## Ta3ReS6Se2 (Imm2), -3% biaxial strain in the (010) plane
r2SCAN+D3(BJ) results
lattice constant a: 3.194 Å
lattice constant b: 25.39 Å
lattice constant c: 5.529 Å
density: 7.992 g/cm³
mean distance to the nearest neighbour: 2.430 Å
shortest distance from Ta to its first shell of neighbours: 2.418 Å